DFT results

cubic HfN [Fm-3m], diffusion of interstitial Ru; PBEsol on r2SCAN geometries (remark: not checked against measurements); energy of the true interstitial relative to the lowest-energy configuration, in which it occupies a host site: 0.00 eV
tetragonal Mo2N [I41/amd], diffusion of interstitial W; RPBE on r2SCAN geometries (remark: not checked against measurements; the host's order may not be its lowest; the perfect host can distort, which makes this less sure; the ideal crystal is unstable in this method; a lower, rearranged form of the interstitial may be missing); energy of the true interstitial relative to the lowest-energy configuration, in which it occupies a host site: 0.29 eV